DFT results

We ran HSE06 on boron substituting for gallium complexed with scandium substituting for gallium in gallium nitride (GaN) (charge +1, spin 1/2, about Cs symmetry, nucleus: Ga with 4 N at 1.92 to 1.96 Å, 1.96 Å from the atom with the most spin) (remark: the isotropic part lacks core polarization) and found that its ⁶⁹Ga A-tensor eigenvalue of least magnitude is -85.8 MHz, its middle principal value of A(⁶⁹Ga) by magnitude is -92.8 MHz and its gallium-69 hyperfine parameter along the principal axis of strongest coupling is -96.6 MHz.
We ran r2SCAN on monoclinic (P21/c) HfO2 with Eu on 12.5% of the cation sites and compensating vacancies on 3.12% of the O sites (stress-free, one quasi-random Hf28Eu4O62 cell) (remark: not checked against measurements) and found that its total energy difference with respect to the polar Pca2_1 polymorph is -30.5 meV per formula unit.
When a single Hf atom adsorbed on monolayer MoTe2 is calculated with r2SCAN+rVV10 (remark: the adatom is metastable, as it's lower once it enters or rearranges the surface), the nearest Te neighbor distance at the minimum-energy binding site is 2.75 Å, the height above the topmost atom of the clean surface at the most stable adsorption site is 1.78 Å, the q_Bader at the most stable adsorption site is 0.88 e and the magnitude of the Hirshfeld atomic spin population N↑ − N↓ of the adatom at the minimum-energy site is 1.99 μB.
We ran DD-PBE0 on HSE06 geometries on a silicon-on-hafnium antisite defect complexed with yttrium substituting for hafnium in zircon-type hafnium silicate (charge 0, spin 1/2, about Cs symmetry, nucleus: Si with 4 O at 1.59 to 1.70 Å, 1.7 Å from the atom with the most spin) (remark: a lower, rearranged state exists) and found that its spin density integrated over the atom's Voronoi cell is -0.006 electrons.